Calculated properties

Within PET-OMat-S (machine-learned potential), CdMgSSe (No. 156) is found to have a volume of 26.5 Å³/atom.